revPBE+D3 predicts that a (110)-oriented cadmium telluride surface (6.8 Å thick film) has an ionisation energy of 5.1 eV. In the lab, it shows an ionisation energy of 5.78 eV ((110) face, photothreshold).
GGA-PBEsol gives a thin film exposing the (010) face of InAlN2 (with a thickness of about 12 Å, orientation given in the ordered crystal's own axes) an ionisation energy of 5.2 eV.